Computed values

Rb<sub>3</sub>As<sub>5</sub>O<sub>9</sub> in P31m
functional: DFT (r2SCAN)
remark: without LO-TO splitting
highest Γ-point phonon frequency: 853 cm⁻¹

lithium bismuthate (LiBiO<sub>3</sub>) in R-3c
functional: mBJ
electron effective mass m*: 0.70 m_e

ScTaAl<sub>2</sub>As<sub>2</sub> in F222
functional: DFT (LDA)
min. optical phonon freq. at Γ (imag. as negative): 101.2 cm⁻¹

Mo3ReS5Se3 in P3m1, No. 156, [1-100] axis strained uniaxially by +2%
functional: PBE+D3(BJ)
atomic volume: 18 Å³/atom